First-principles data

| crystal | symmetry | system | method | computed smallest direct gap [eV] | experiment |
|---|---|---|---|---|---|
| cubic PbZrO3 | Pm-3m | - | HSE06@PBE | 3.498 | - |
| InGaSSe | P3m1 | - | HSE06@PBE | 1.385 | - |
| cubic lanthanum aluminum oxide | - | +2% [110] uniaxial strain | HSE06@PBE | 5.088 | unstrained LaAlO3 (perovskite, R-3c): band gap 5.6 eV |
| Ge3Si5 | Cm | at 6 GPa | r²SCAN | 0.718 | - |
| PbGeSeS3 | P1 | - | HSE06@PBE | 1.459 | - |
| BTiN2Cl | I-4m2 | - | PBEsol | 1.405 | - |
| Ge3Sn3N8 | P-6 | - | LDA | 0.547 | - |
| rock salt potassium bromide | Fm-3m | - | GW (G0W0@LDA) | 6.943 | band gap 7.6 eV |
| cubic barium titanium oxide | Pm-3m | -1% [111] uniaxial strain | GW (G0W0@PBE) | 3.013 | unstrained BaTiO3 (Pm-3m): band gap 3.41 eV (thermal gap from high-temperature equilibrium conductivity (above 600 C), conductivity minimum vs PO2) |
| MgAs2O6 | P42/mnm | - | SCAN | 1.141 | - |
| hafnium monocarbide | P63mc | (0001)-plane biaxial strain: -1% | PBE | 0.863 | - |
| Lu2Pb2O7 | C2/m | - | HSE06@PBE | 2.577 | - |